Simulation summary

AlB₃N₃As (No. 6) by DFT-LDA (remark: doubtful: it includes the strain energy of another functional's geometry) -> heat of formation -0.73 eV per atom
YRh3Si2 (P6/mmm) by HSE -> heat of formation -1.26 eV per atom
Nb2MnPt9 (P4/mmm) by OFR2 (remark: doubtful: it includes the strain energy of another functional's geometry) -> heat of formation -0.58 eV per atom
CsBaP (F-43m) by DFT-LDA -> heat of formation -0.62 eV per atom
Ba2IrPtO6 (Fm-3m) by mBEEF -> heat of formation -1.54 eV per atom
Co₂NiAl (No. 123) by rev-vdW-DF2 (remark: doubtful: it includes the strain energy of another functional's geometry) -> heat of formation -0.26 eV per atom
ordered Zr₀.₅Ti₁.₅Si (No. 42) by r2SCAN-L (remark: doubtful: it includes the strain energy of another functional's geometry) -> heat of formation -0.64 eV per atom
CaYPt2Ga (Imm2) by r²SCAN -> heat of formation -1.10 eV per atom